DFT results

| compound | symmetry | case | method | remark | result |
|---|---|---|---|---|---|
| polar orthorhombic (Pca21) HfO2 with Y on 6.25% of the cation sites, Sc on 6.25% of the cation sites and compensating vacancies on 3.12% of the O sites | - | stress-free, one quasi-random Hf28Y2Sc2O62 cell, single domain, axis 1 the long one and 3 along the polarization as counted from fluorite | HSE06 | not checked against measurements | elastic constant C<sub>44</sub> 83 GPa; elastic constant C<sub>55</sub> 72 GPa; elastic constant C<sub>66</sub> 108 GPa |
| gas-phase ion-pair dissociation e⁻ + Si(SiH<sub>3</sub>)Cl<sub>3</sub> → Si(SiH<sub>3</sub>)Cl<sub>2</sub>⁺ + Cl⁻ + e⁻ | - | - | CCSD(T)//ωB97X-D3(BJ) | not checked against measurements | thermodynamic threshold energy at 0 K 8.33 eV |
| substitutional Al at the Ni site 5.0 Å below the Ni/Si-terminated NiSi(010) surface | - | axes b < a < c | RPBE on rescaled rev-vdW-DF2 geometries | the same calculation in rev-vdW-DF2 missed its lab check on pure metals | substitution energy of Al for Ni relative to solid Al and ferromagnetic bulk Ni 1.89 eV |
| fcc Cu(111) / 1 atomic plane of bcc Ta(110) / fcc Cu(111) junction | - | listed from the bottom up, matched at 14:10:14 surface cells, strained by up to 2.1%, each crystal's close-packed rows turned from the last one's by 9° then 9°, the two leads aligned | PBEsol + Landauer transport | the same calculation in r2SCAN missed its lab check on sharp joins of pure metals; an idealized interface; a layer is distorted or partly rebuilt; a lower structure may exist | specific resistance 0.976 fΩ m²; average electron reflection coefficient 52.1 %; areal Landauer conductance 0.5342 ×10¹⁵ S/m² |
| gaseous WF5(NEtMe) | - | name: (ethylmethylamido)pentafluorotungsten | ωB97X-D3(BJ) | - | stockholder (Hirshfeld) charge on W 0.89 e; least positive Hirshfeld partial charge among the fluorine atoms -0.22 e; max. Hirshfeld charge on one F atom -0.20 e; sum of Hirshfeld atomic charges over the ethylmethylamido ligand 0.10 e |
| amorphous HfO2 with 6.7 OH per nm² | - | reaction Hf(NEtMe)4 → HfC12H32N4(H)* (in which the surface's O-H bond parts, with what it took from the surface in brackets; Hf(NEtMe)4 = tetrakis(ethylmethylamido)hafnium) at a full inhibitor layer of butylphosphonic acid (bound by BuPO3H2 + OH* → PC4H10O3* + H2O; 3.3 per nm²), less one molecule per cell,, 1.19 nm² cell | r²SCAN+rVV10 | not checked against measurements; from a constrained structure, not a true saddle; one patch of a glass that a learned potential made | apparent barrier (transition state vs. separated reactants) -1.39 eV; change in transition-state energy on inhibition, inhibited minus uninhibited, most favourable site on each surface 0.22 eV |
| 4H-SiC | - | O<sub>i</sub>–O<sub>C</sub> pair, 4H polytype, charge +1, spin 1/2, on the hexagonal site of C, about Cs symmetry, nucleus: O with 3 Si at 1.75 to 1.80 Å, part of the defect, 2.75 Å from the atom with the most spin | r²SCAN on HSE06 geometries | this charge is never the stable one | oxygen-17 quadrupole coupling constant (QCC) 6.91 MHz; Voronoi atomic spin population ρ 0.086 electrons |
| ZrO<sub>2</sub> in the tetragonal P42/nmc phase with 6.25% germanium substitution on the cation sublattice | - | clamped to the polar phase's (111) plane at -3% biaxial strain, in its own lowest orientation, one quasi-random Zr30Ge2O64 cell | r²SCAN+rVV10 | the tetragonal cell is distorted, and is tetragonal only on average | Born effective charge Z* of Ge (average) 3.97 e; Born effective charge Z* of Zr (average) 5.36 e; Born effective charge Z* of O (average) -2.64 e |
| Cl<sub>2</sub>/β-Ga<sub>2</sub>O<sub>3</sub>(010) (clean surface) | - | coverage 0.73 per nm², reacted: split into Cl (on O) and Cl (on Ga), 1 Cl-Cl bond opened | r²SCAN+rVV10 | not checked against measurements; the surface is metastable, as it has a lower form; other products may be lower | reactive chemisorption energy, gas-phase reference (negative = exothermic) -1.99 eV |
| α-cristobalite SiO2(101) with 4.9 single silanols per nm² | - | reaction O-SiH2(NEt2)* + OH → O-SiH(NEt2)* + H2O (hydrogen abstraction by a radical; following O-H* + SiH2(NEt2)2 → O-SiH2(NEt2)* + HNEt2; the grafted Si is bonded to one O of the surface), 1.63 nm² cell | RPBE//r²SCAN+rVV10 | not checked against measurements | energy of the separated products relative to the separated reactants -1.31 eV; ΔE (separated reactants → adsorbed products, before desorption) -1.49 eV; energy of desorption of the volatile reaction product 0.18 eV |
| beta-Si<sub>3</sub>N<sub>4</sub> | P6<sub>3</sub>/m, No. 176 | C<sub>N</sub>, on the N site with 3 Si neighbours at a mean 1.73 Å, net spin 1 μB at charge 0 and 0 μB at charge -1, in a metastable form at charge -1 | r²SCAN | from an extrapolated curve; such barriers missed their lab check, and real ones can be far lower | E<sub>b</sub>,p (classical, CC diagram, q = -1 before capture) 0.50 eV |
| amorphous In-Ga-Zn oxide (In:Ga:Zn = 3:2:1) | - | In atom (bonded to 6 O and 1 H; to 6 O without the defect; 2.40 Å from the defect) at an O vacancy holding two H (charge 0; as two H on metals; the missing O was bonded to 2 In and 1 Zn; nearest metals In at 2.0 Å, Zn at 2.3 Å, In at 2.4 Å, Ga at 2.8 Å and Ga at 3.4 Å) | r²SCAN | such values missed their lab check, which had only other elements; a learned potential made the glass | ¹¹⁵In C_Q 139 MHz; EFG asymmetry parameter η 0.70 |
| clean (111) surface of germanium in its 2×2 adatom reconstruction | - | neutral P atom on Ge's site, 1.66 nm² cell | HSE06-D3(BJ)//r²SCAN+rVV10 | r2SCAN+rVV10 missed its lab check | segregation energy from the sixth atomic layer to an adatom's place (negative if favourable) 0.03 eV; segregation energy from the sixth atomic layer to the top atomic layer (a site that bears an adatom) (negative if favourable) -0.45 eV; segregation energy from the sixth atomic layer to the top atomic layer (a threefold site) (negative if favourable) -0.84 eV; ΔE<sub>seg</sub> from layer 6 to layer 2, negative when the atom prefers layer 2 -0.75 eV; 6th-to-3rd-layer segregation energy, negative when segregation is favoured -0.36 eV |
| gas-phase reaction Al(OH) → Al + OH | - | - | CCSD(T)//PBE0-D3(BJ) | not checked against measurements | bond dissociation enthalpy, ΔH_298 541.4 kJ/mol |
| tetragonal HfSiTe | P4/nmm, No. 129 | r2SCAN structure | HSE06 | without dispersion, so weakly bound layers or chains may lie too far apart | Sharvin conductance per unit area through the (001) plane 0.0590 ×10¹⁵ S/m²; Sharvin conductance per unit area through the (100) plane 0.334 ×10¹⁵ S/m²; Sharvin conductance per unit area through the (110) plane 0.314 ×10¹⁵ S/m²; Sharvin conductance per unit area through the (101) plane 0.316 ×10¹⁵ S/m²; Sharvin conductance per unit area through the (111) plane 0.305 ×10¹⁵ S/m² |
| gaseous AuCl2 | - | name: gold dichloride | PBE0-D3(BJ)//ωB97X-D3(BJ) | not checked against measurements | vertical ionization energy 10.71 eV; vertical electron affinity EA_v 4.16 eV; adiabatic electron affinity (AEA) 4.24 eV; VDE (anion) 4.43 eV |
| Pca21-phase ZrO<sub>2</sub> doped with 6.25% La and 3.12% Ce (cation-site basis) and containing 1.56% compensating O vacancies (O-site basis) | - | stress-free, one quasi-random Zr29La2CeO63 cell | PBEsol | not checked against measurements | direction-averaged optical permittivity 5.54 |
| In-Ga-Zn oxide (amorphous, 1:1:4 metal atomic ratio) | - | metal atom (of those within 4 Å) whose 1s level changes most at interstitial H (charge +1) | HSE06 ΔSCF on r²SCAN geometries | not checked against measurements; a learned potential made the glass; most sites include a lasting rearrangement of the glass | intersite spread in the chemical shift of the In 3d photoelectron binding energy (1σ, restricted to the 4 sites where that atom is In) 0.35 eV |
| tetragonal perovskite BaTiO<sub>3</sub> | - | Sn<sub>Ba</sub> | DD-RSH-CAM | the perfect host is probably unstable at 0 K | ZPL energy for hole capture by the 0 charge state 2.32 eV; Franck–Condon relaxation energy on hole trapping by the 0 charge state 1.22 eV; mean phonon energy E<sub>ph</sub> for capture of a hole by the 0 charge state 46 meV; lower bound on the HR factor for hole capture at charge 0 26.2; classical activation energy for non-radiative capture of a hole by the defect with charge 0 0.25 eV; emission peak energy for radiative hole capture in charge state 0 1.10 eV |
| α-GeSe | Pnma | In on Ge's site, with the pure elements as reservoirs | rev-vdW-DF2 with HSE06 band edges | not checked against measurements | formation energy (E<sub>F</sub> = E<sub>g</sub>/2) -0.11 eV; energetically most favorable charge state, Fermi level halfway between VBM and CBM -1 e |
| amorphous Ga-Zn-O with Ga:Zn = 2:1 | - | Ga atom (neighbours O at 1.80, 1.90 and 1.95 Å; nearest metal Ga at 2.87 Å; 4.85 Å from the defect) with the most spin in its sphere at an O vacancy holding one H (charge 0; as H on metal; the missing O was bonded to 2 Ga and 1 Zn; nearest metals Zn at 1.6 Å, Ga at 1.9 Å, Ga at 2.2 Å, Zn at 3.3 Å and Zn at 3.6 Å) | r²SCAN | not checked against measurements; a learned potential made the glass; this method's Ga and In couplings were 30 to 70% too small in two measured radicals; the isotropic part lacks core polarization; this form is never the stable one in HSE06 | isotropic ⁶⁹Ga hyperfine interaction A<sub>iso</sub> 1370 MHz; smallest-magnitude principal value of the ⁶⁹Ga hyperfine tensor 1305 MHz; intermediate-magnitude principal value of the ⁶⁹Ga hyperfine tensor 1311 MHz; largest-magnitude principal component of the gallium-69 hyperfine interaction 1494 MHz |
| complexation equilibrium [Pd(H<sub>2</sub>O)<sub>4</sub>]²⁺ + C<sub>2</sub>H<sub>2</sub>N<sub>3</sub>⁻ ⇌ [Pd(C<sub>2</sub>H<sub>3</sub>N<sub>3</sub>)(OH)(H<sub>2</sub>O)<sub>2</sub>]⁺ + H<sub>2</sub>O in water | - | ligand, in any protonation state: 1,2,4-triazole | ωB97M-V/C-PCM//B3LYP-D4 with no outer waters | the same calculation in ωB97M-V/SMD missed its lab check | log K for binding at 25 °C 30.7 |
| an isolated pair of neutral Ru atoms | - | lowest electronic state found, head-on collision, by centre-of-mass energy | scalar-relativistic LDA | not checked against measurements | closest-approach distance at 1000 eV 0.685 Å; closest-approach distance at 3000 eV 0.4868 Å |
| Si | - | Cd<sub>Si</sub>, charge -2, atom: Si with 3 Si at 2.32 Å and 1 Cd at 2.48 Å, 2.5 Å from the defect | HSE06 ΔSCF on r²SCAN geometries | such values missed their lab check; one k-point can split like atoms by about 0.3 eV; the frozen core may make Si's shifts 10 to 20% too large | Si 2p core-level shift relative to the perfect crystal -1.39 eV |